r2SCAN+rVV10 predicts that calcium- and silicon-codoped wurtzite AlN, with 8.33% and 8.33% of cation sites occupied, respectively ((0001) film at -1% biaxial strain, one quasi-random Al40Ca4Si4N48 cell) has a ρ of 3.301 g/cc, an effective IR-active phonon frequency for E ⊥ c of 651 cm^-1 and an effective polar phonon frequency along the c axis of 589 cm^-1.
DFT (r2SCAN) predicts that cerium-doped HfO2 in the polar Pca2_1 phase, Ce on 6.25% of cation sites ((001) film at -2% biaxial strain, one quasi-random Hf30Ce2O64 cell, single domain, axis 1 the long one and 3 along the polarization as counted from fluorite) (remark: not checked against measurements) has an elastic stiffness constant C44 of 98 GPa, an elastic stiffness constant C55 of 100 GPa and an elastic stiffness constant C66 of 148 GPa.